Pt2Ag2B (P63/mmc) / DFT (r2SCAN) / atomic volume 15 Å³ per atom
Ga$_2$SiS (R3m, #160) / DFT (r2SCAN) / atomic volume 22 Å³ per atom
MgIr$_8$Al$_7$ (R$\bar{3}$m, #166) / DFT (r2SCAN) / atomic volume 14 Å³ per atom
La$_2$Ti$_4$O$_{11}$ (P6$_3$/m, #176) / DFT (r2SCAN) / atomic volume 11 Å³ per atom
ZnGa2GeN4 (Cmc21) / DFT (r2SCAN) / atomic volume 11 Å³ per atom
BeS$_2$ (Pa$\bar{3}$, #205) / hybrid DFT (HSE06) / atomic volume 14 Å³ per atom
ScSbTe$_3$ (R3m, #160) / vdW-DF-cx / atomic volume 30 Å³ per atom
CoNi$_2$Ga$_2$Ge (Cmmm, #65) / DFT (r2SCAN) / atomic volume 14 Å³ per atom